RuIr2O6 in P4_2/mnm | DFT-r2SCAN | E_form: -1.04 eV atom⁻¹
ZrAuGa in F-43m | HSEsol | theoretical lowest direct bandgap: 1.02 eV | mass per unit volume: 9.94 g/cm^3 | formation energy ΔE_cp relative to the most competing phases: 71 meV/atom
AgCd2InS4 in Cm | DFT-HSE06 | minimum vertical separation between the two lowest conduction bands near the CBM (HSE06, up to 5 eV): 1.31 eV
Sr2VWO6 in Fm-3m | DFT-r2SCAN | mass per unit volume: 6.84 g/cm^3 | E_coh: 6.25 eV atom⁻¹
Zr5N4 in P-3m1 | r2SCAN+D4 | mass per unit volume: 7.06 g/cm^3 | formation energy ΔE_cp relative to the most competing phases: 20 meV/atom | DOS at E_F: 0.46 per eV per atom
A15 Nb3Bi | r2SCAN+rVV10 | atomic volume: 19.1 Å³ per atom
LiMgO in P-3m1 | DFT-r2SCAN | minimum ħω_p over polarizations: 2.44 eV | principal plasma energy ratio ħω_p,mid/ħω_p,max: 1 | planar-surface α_s: 37 % | daylight transmittance at a film thickness of 10 nm: 69 % | plasmonic quality factor −ε_1/ε_2 at 633 nm: 0.08 | optical reflectivity at a wavelength of 633 nm: 68 %
YIn5N6 in P3m1, temperature: 300, grain: 50 | Boltzmann equation in PET-MAD, on a structure that the potential relaxed and DFT didn't | relative contribution of four-phonon processes to the scattering of heat-carrying modes at room temperature, from the Boltzmann transport equation with a machine-learned potential: 6.0 % | Λ at κ_cum/κ_L = 0.5 (MLP-based phonon BTE, 300 K): 188.9 nm | a-axis lattice thermal conductivity at room temperature (BTE, machine-learned potential): 28.82 W/mK | κ_L along b at room temperature (BTE, MLIP): 28.82 W/mK | MLIP-based BTE lattice thermal conductivity along c at room temperature: 32.81 W/mK | average lattice thermal conductivity at room temperature for a grain size of 50 nm (BTE, machine-learning potential): 8.85 W/mK
(PH4)Cl·3HF in P1 | r2SCAN+rVV10 | formation energy ΔE_cp relative to the most competing phases: 16 meV/atom
Pd6SiSb2 in P-62m | DFT-r2SCAN | hyperbolic window width ΔE: 0.00 eV | C*_ab: 8 | L* colour parameter: 82 | CIELAB a*: -2 | b* (yellowness/blueness): 8 | minimum ħω_p over polarizations: 4.18 eV
ScMoC2 (10-14) surface in P6_3/mmc | DFT-r2SCAN | surface energy per unit area: 2.24 J/m2
RbGeH3 in R3m, (11-20) surface | r2SCAN+rVV10 | ionization potential: 4.38 eV
CaLa3C6 in C2 | DFT-r2SCAN | E_form: -0.25 eV atom⁻¹
Lu5Y5Ni4Pt4Au2Sn2Bi4Sb4 in I-4, temperature: 300 | Boltzmann equation in PET-MAD, on a structure that the potential relaxed and DFT didn't | mean phonon thermal conductivity κ_ph at room temperature from the Peierls-Boltzmann equation with a learned interatomic potential: 1.86 W/mK | κ_ph at room temperature along the most thermally conductive direction, from the BTE using a machine learning potential (MLP): 1.89 W/mK | lattice contribution to the thermal conductivity at room temperature, minimized over direction (Boltzmann equation, ML interatomic potential): 1.85 W/mK | κ_L,max/κ_L,min at room temperature (MLIP, BTE): 1.02 | average lattice thermal conductivity without isotope scattering at room temperature from the Boltzmann transport equation with a machine-learned interatomic potential: 1.86 W/mK | mean frequency-normalised phonon linewidth at room temperature from MLIP-based Boltzmann transport: 1.10 %
Ca2Pd6H in Fm-3m | r2SCAN, harmonic | min ω_opt(Γ) (r2SCAN, < 0 if imaginary): -95 cm⁻¹ | r2SCAN maximum zone-center phonon frequency without the nonanalytic correction: 227 cm⁻¹ | minimum r2SCAN phonon frequency at cell-doubling zone-boundary points (negative if imaginary): -168 cm⁻¹ | frequency of the leading phonon instability in r²SCAN (negative, 0 if no mode is unstable): -168 cm⁻¹ | maximum phonon wavenumber at the r2SCAN level: 231 cm⁻¹
Zr6InSb (211) surface in Pm-3 | DFT-r2SCAN | surface energy per unit area: 1.50 J/m2